Computed values

## trigonal Nb₃TiC₂N₂ (space group P3m1, no. 156)
r²SCAN results
calculated density: 7.350 g/cm^3
mean nearest-neighbor separation: 2.174 Å
lattice constant a: 3.029 Å
unit-cell parameter c: 10.77 Å
average Ti-site bond length (6 nearest neighbors): 2.181 Å

## Ge4SSeTe2 (space group C2/m), on the lattice of Sn4SSeTe2
r²SCAN results
computed band-gap energy: 0.42 eV

## rhombohedral RbBrF₂ (space group R3̄m, no. 166)
SOGGA results
second-order elastic constant C44: -1.12 GPa

## orthorhombic BrI (space group Cmcm, no. 63), -1% equibiaxial strain in (001)
DFT-LDA results
electron effective mass m*: 0.85 mₑ